First-principles data

A15 V$_{3}$Ir by vdW-DF-cx → lattice constant a 4.736 Å [experiment: a = 4.786 Å (Cr3Si type)]
rock-salt NaF by AM05 → bulk modulus B 43 GPa [experiment: bulk modulus 46.5 GPa (NaCl structure, 298 K, adiabatic)]